YAlF6 in Fm-3m by r2SCAN => bulk over shear modulus 2.29, longitudinal sound speed 7.23 km/s, transverse sound speed 3.80 km/s, mean sound speed 4.25 km/s, Debye temperature 505 K, minimum lattice thermal conductivity 1.3 W/(m K)
monoclinic Ba$_{6}$SrIn$_{2}$ in C2/m by r2SCAN => electrons per atom (filled shells, Ba 5p) 6.0, band centre from the Fermi level (filled shells, Ba 5p) -14.51 eV, electrons per atom (filled shells, In 5s) 1.7, band centre from the Fermi level (filled shells, In 5s) -4.94 eV, electrons per atom (filled shells, In 5p) 3.2, band centre from the Fermi level (filled shells, In 5p) -0.86 eV
tetragonal Mg$_{30}$NiFeO$_{32}$ in P4/mmm by r2SCAN+U => distance to the next valence band of its spin 1.58 eV, distance to the valence top of the other spin 0.91 eV
orthorhombic magnesium diselenite (MgSe$_{2}$O$_{5}$) in Pbcn by GW (G0W0@r2SCAN) => computed band gap 5.5 eV
rhombohedral Ca$_{2}$Pd$_{3}$As in R$\bar{3}$m by r2SCAN => electrons per atom (filled shells, Pd 4d) 9.4, band centre from the Fermi level (filled shells, Pd 4d) -3.30 eV, electrons per atom (filled shells, As 4s) 1.7, band centre from the Fermi level (filled shells, As 4s) -11.71 eV, electrons per atom (filled shells, As 4p) 3.9, band centre from the Fermi level (filled shells, As 4p) -4.18 eV
trigonal CaScNi$_{2}$Ge$_{2}$ in P$\bar{3}$m1 by r2SCAN => colour CIELAB (L*) 74, colour CIELAB (a*) 0.00, colour CIELAB (b*) 12, colour CIELAB (C*) 12
orthorhombic Pd$_{2}$Au$_{5}$Ga in Pbam by r2SCAN => energy of formation -0.2 eV/atom
tetragonal LaZrSn in P4/nmm by r2SCAN => plasma frequency 2.53 eV, rms Fermi velocity 3.74 ×10⁵ m/s, resistivity times mean free path 31.9 ×10⁻¹⁶ Ω m², lowest plasma frequency 1.37 eV, highest plasma frequency 2.94 eV, resistivity times mean free path along best axis 24.6 ×10⁻¹⁶ Ω m²
trigonal Sr$_{3}$Ti$_{2}$RuO$_{9}$ in P$\bar{3}$m1 by r2SCAN => bulk modulus 192 GPa
cubic CuTi$_{2}$Se$_{4}$ in Fd$\bar{3}$m by r2SCAN => plasma frequency 1.90 eV, rms Fermi velocity 2.47 ×10⁵ m/s, resistivity times mean free path 35.1 ×10⁻¹⁶ Ω m², spin polarisation of current 85 %
SrRuRhP2 in I-4m2 by r2SCAN => quadrupole coupling size (Ru) 13.2 MHz, highest NQR line (Ru) 3.97 MHz, field gradient Vzz (Rh) 3.02 ×10²¹ V/m², field gradient's asymmetry (Rh) 0.00, field gradient Vzz (P) -2.16 ×10²¹ V/m², field gradient's asymmetry (P) 0.87
monoclinic K$_{2}$NaUCl$_{6}$ in P2$_{1}$/c by r2SCAN+U shifted to the HSE06 gap => onset of direct absorption at 1 per μm 3.30 eV, computed onset above band gap 0.04 eV, onset of direct absorption at 10 per μm 3.46 eV, direct absorption at 589 nm 0.00 per μm, efficiency of an ideal solar cell 0.5 μm thick by direct absorption 1.9 %